rev-vdW-DF2 gives adsorbed Mo(C6H6)2 on Si-terminated Mo5Si3(110) a largest Mo-C bond length inside the adsorbate of 2.29 Å and a C–C bond distance in the adsorbate of 1.42 Å.